Simulation summary

According to DFT (r2SCAN), L12 YTl₃ has a modulus of elasticity in shear of 17.1 GPa, an elastic modulus of 46.5 GPa, a Poisson's ratio ν of 0.36, a density ρ of 11 g/cm3, a modulus of hydrostatic compression of 54.5 GPa and an elastic anisotropy (universal index) of 0.28.
According to hybrid DFT (HSE06), AuSn4As3 in R3m has a calculated band gap E_g of 0.0 eV.